DFT results

Formula	Space group	System	Method	Remark	Result
NH3 on C-type (bixbyite) In2O3(111) after fluorination to 3.4 bridging F per square nanometre	-	coverage 0.56 per nm², intact	RPA+rSE@PBEsol//r²SCAN+rVV10	not checked against measurements	adsorption energy (negative if bound) -1.25 eV
amorphous In-Ga-Zn oxide (In:Ga:Zn = 1:1:2)	-	O atom (bonded to 4 Zn; 2.49 Å from the defect) at an O vacancy holding two H (charge +2; as one H on metal and a hydroxyl; the missing O was bonded to 1 In and 3 Zn; nearest metals Zn at 2.0 Å, Zn at 2.0 Å, In at 2.1 Å, Zn at 2.4 Å and Zn at 3.6 Å)	HSE06 on r²SCAN geometries	such values missed their lab check; a learned potential made the glass	quadrupole coupling C_Q of ¹⁷O 1.79 MHz
monoclinic zirconium(IV) oxide	P21/c, No. 14	Zr interstitial (Zr_i), charge +3, spin 1/2, about C1 symmetry, nucleus: Zr with 7 O at 2.01 to 2.36 Å and 1 Zr at 2.57 Å, 2.57 Å from the atom with the most spin	HSE06	-	net spin on the atom (in its Voronoi cell) 0.334 electrons; net s spin on the atom (in its PAW sphere) 0.027 electrons; net p spin on the atom (in its PAW sphere) 0.004 electrons; net d spin on the atom (in its PAW sphere) 0.248 electrons; net f spin on the atom (in its PAW sphere) 0.003 electrons
an extra Mo atom in amorphous Zr2Al2O7	-	charge +6, Fermi level at mid-gap, mean over cells' lowest sites	HSE06 on r²SCAN geometries	not checked against measurements; a learned potential made the glass	solution energy (against a free Mo atom) -2.24 eV